Calculations on (CH3)3CNH2* → CH3C(CH2)(CH3)NH2* + H* on Ir(111) precovered with 6.8 Cl/nm² (surface cell area 1.03 nm²) with harmonic transition-state theory on r2SCAN+rVV10//rev-vdW-DF2 (remark: the same calculation in rev-vdW-DF2 missed its lab check on clean surfaces' barriers; may be too fast, as any rise to the separated fragments isn't counted) yield a 200 °C forward rate constant, log10(k/s⁻¹) of 7.3, a 300 °C forward rate constant, log10(k/s⁻¹) of 8.2 and a 400 °C forward rate constant, log10(k/s⁻¹) of 8.8. Calculations on the reaction HCHO* → HCO* + H* on Rh(111) precovered with 2.5 Me-amd per nm² (1.57 nm² cell, Me-amd: N,N'-dimethylacetamidinate) with harmonic transition-state theory on rev-vdW-DF2 (remark: this method missed its lab check on clean surfaces' barriers) yield a 200 °C forward rate constant, log10(k/s⁻¹) of 13.0, a 300 °C forward rate constant, log10(k/s⁻¹) of 13.1, a 400 °C forward rate constant, log10(k/s⁻¹) of 13.1 and a log₁₀(k_−1/s⁻¹), reverse step, per site with θ = 1 for each reacting adsorbate, T = 300 °C of 6.9. With harmonic transition-state theory on RPBE//rev-vdW-DF2, we obtain for the reaction SiH(CH3)3* → Si(CH3)3* + H* on Ru(0001) precovered with 5.9 Cl per nm² (1.02 nm² cell) (remark: may be too fast, as any rise to the separated fragments isn't counted; the reactant is unbound in this method, so this means little) a 200 °C forward rate constant, log10(k/s⁻¹) of 4.8, a 300 °C forward rate constant, log10(k/s⁻¹) of 6.0 and a 400 °C forward rate constant, log10(k/s⁻¹) of 6.9. With harmonic transition-state theory on optB88-vdW//rev-vdW-DF2, we obtain for H elimination from Mo((CH3)3CN)2Cl2* to Mo(CH3C(CH2)(CH3)N)((CH3)3CN)Cl2* + H* on the Cl-covered (6.8 per nm²) (110) face of molybdenum (surface cell area 1.75 nm²) (remark: the same calculation in rev-vdW-DF2 missed its lab check on clean surfaces' barriers; a ligand has nearly left the adsorbed molecule; may be too fast, as any rise to the separated fragments isn't counted) a 200 °C forward rate constant, log10(k/s⁻¹) of 2.9, a 300 °C forward rate constant, log10(k/s⁻¹) of 4.5 and a 400 °C forward rate constant, log10(k/s⁻¹) of 5.7. Calculations on the reaction Al(N(CH3)3)* → Al* + N(CH3)3* on Al/Ru-terminated RuAl(110) with harmonic transition-state theory on rev-vdW-DF2 (remark: this method missed its lab check on barriers) yield a 200 °C forward rate constant, log10(k/s⁻¹) of 5.6, a 300 °C forward rate constant, log10(k/s⁻¹) of 6.9, a 400 °C forward rate constant, log10(k/s⁻¹) of 7.8 and a log₁₀(k_−1/s⁻¹), reverse step, per site with θ = 1 for each reacting adsorbate, T = 300 °C of 8.7. With harmonic transition-state theory on rev-vdW-DF2, we obtain for the reaction AlH(CH3)2* → AlH(CH3)* + CH3* on Al/Cu-terminated θ-CuAl2(101) (remark: this method missed its lab check on barriers; it probably has a faster way to split) a 200 °C forward rate constant, log10(k/s⁻¹) of 9.3, a 300 °C forward rate constant, log10(k/s⁻¹) of 9.8, a 400 °C forward rate constant, log10(k/s⁻¹) of 10.1, a log₁₀(k_−1/s⁻¹), reverse step, per site with θ = 1 for each reacting adsorbate, T = 300 °C of 9.1 and a log10 of the fraction of gas-phase collisions with the surface that lead to reaction at 300 °C of 0.0. Calculations on the splitting of surface-bound NiCl2 into surface-bound NiCl and Cl on the Ni/Si-terminated (111) face of NiSi already carrying 2.6 adsorbed hydrogen atoms per square nanometer (surface cell area 1.16 nm²) with harmonic transition-state theory on optB88-vdW//rev-vdW-DF2 (remark: the same calculation in rev-vdW-DF2 missed its lab check on clean surfaces' barriers; the layer rearranges into a higher form than its reference, and a lower one may exist; it may split as it lands) yield a 200 °C forward rate constant, log10(k/s⁻¹) of 7.1, a 300 °C forward rate constant, log10(k/s⁻¹) of 8.1 and a 400 °C forward rate constant, log10(k/s⁻¹) of 8.8.